Simulation summary

Compound  Space group  Method  Remark  Mean atomic volume [Å3/atom]
VFeMnGeN  Fmmm  DFT (PBEsol)  doubtful  10.9
CoPdNi3  R3m  MACE-MPA-0 (machine-learned potential)  -  12.1
ordered Ga0.6Al0.4As0.2P0.6Sb0.2  C2, #5  HSE06 hybrid DFT  -  22.5
Rb2ZrBrCl5  I4mm, #107  DFT-LDA  -  26.6
Li2CdLa3Pd3  Amm2, #38  DFT (PBEsol)  -  22.1
Sc3Ru2Al  P4/mmm, #123  DFT (PBEsol)  -  16.9
Sc4TaP3N2  Imm2, #44  r2SCAN meta-GGA  -  15.3
Fe6Co3Ni3Pt2  Amm2, #38  EAM (force field)  -  11.5
CaNi2Ga  P63/mmc  r2SCAN+rVV10  -  17.5
HfMo2Ti2S5Se5  Cm, #8  rVV10  -  21.3
CoPd3Zn4  P4/mmm, #123  DFT (PBEsol)  -  13.1
ordered Ta0.75Nb0.25Cr2  P-4m2, #115  r2SCAN meta-GGA  -  13.6
ordered Ga0.5Al0.5P0.25Sb0.25As0.5  Pm, #6  GAM  -  24.9
In2Te4S  C2/m  rev-vdW-DF2  -  31.9
Ta5Te4  I4/m, #87  DFT (PBEsol)  -  21.0
Cd6SO5  R3, #146  HSE06 hybrid DFT  -  17.7
RuIr2NiAl4  P4mm, #99  MACE-MPA-0 (machine-learned potential)  -  13.3
Sc5Ag4Al  P4/mmm, #123  r2SCAN+D3(BJ)  -  19.4
Zr3Rh2PdAl3  P-62m, #189  r2SCAN meta-GGA  -  17.3
LiYCu2P2  P-3m1, #164  DFT (PBEsol)  -  14.5
MnAu2Zn  Fm-3m  MACE-MPA-0 (machine-learned potential)  -  16.4
Zr3ZnN  Cmcm  r2SCAN+rVV10  -  17.0
TaW6  R-3, #148  r2SCAN meta-GGA  -  16.1
Hf2Nb2CN2  Imm2, #44  r2SCAN meta-GGA  -  12.9